Computed values

compound, symmetry, system, theory, remark, result
ScGaN2, P4/mmm, -, DFT-PBE, -, mean atomic volume 10.8 Å³ per atom
InGaS2, -, "nanosheet, bilayer, 180° twist, S above a hollow site", PBE+D3(BJ), doubtful, ionization potential (IP) 6.31 eV
Ta6SnSb, "Pm-3, #200", "superlattice, 1/1 stacking", SCAN, doubtful, average DOS within approximately ±0.4 eV of the Fermi level 0.633 states/eV per atom
PbSe, -, nanosheet, rev-vdW-DF2, -, ΔE_f -0.21 eV per atom